{"compound": "W₄Nb", "space_group": "C2/m", "method": "PET-OMat-S (machine-learned potential)", "ΔH_f [eV per atom]": -0.04}
{"compound": "Pd₈Nb₃Ta", "space_group": "Immm", "method": "DFT-LDA", "remark": "doubtful: it includes the strain energy of another functional's geometry", "ΔH_f [eV per atom]": -0.40}